| formula | system | functional | remark | quadrupole coupling C_Q of ¹⁷O [MHz] |
|---|---|---|---|---|
| amorphous Ga-Zn mixed oxide with a molar Ga-to-Zn ratio of 1:5 | O atom (bonded to 4 Zn; 3.55 Å from the defect) at interstitial H (charge +1; as a hydroxyl; nearest metals Zn at 2.5 Å, Ga at 2.5 Å, Zn at 2.5 Å, Zn at 2.6 Å and Zn at 2.7 Å) | LAK on r²SCAN geometries | such values missed their lab check; a learned potential made the glass | -1.92 |